First-principles data

NbS2H (R3m), sheet, 3 layers by mTASK (remark: doubtful) => E_vac − E_CBM 3.9 eV
CsSrSbBr6 (P312), (11-20) surface, 11.4 Å film by HSE12 (remark: doubtful: the cells may differ in a second way, such as a distortion that only some of them made, so their differences needn't come from the stated change) => calculated band-gap energy 3.7 eV
AlYN₂ (P4̄m2), Al-site Cd (Cd(Al)), 1 out of 8 by PET-OMAD-S (machine-learned potential) => energy of substitution 3.2 eV
SnSc₂MgO₆, (101̄0) surface slab, thickness t ≈ 9 Å (ordered-cell indices), In substitution at the outermost Sc sites by DFT-LDA => valence band maximum below the vacuum level 6.2 eV